First-principles data

TaSiC2 in R3m
functional: SCAN
remark: doubtful: it includes the strain energy of another functional's geometry
formation energy: 0.03 eV/atom

K2AuMnF6 in No. 225
functional: PBE
remark: doubtful: it includes the strain energy of another functional's geometry
formation energy: -2.31 eV/atom

MgCd2ZnS4 in No. 8
functional: PBEsol
formation energy: -0.87 eV/atom

GeBi2Se2Te2, 2D form
functional: r2SCAN
remark: doubtful: it includes the strain energy of another functional's geometry
formation energy: -0.22 eV/atom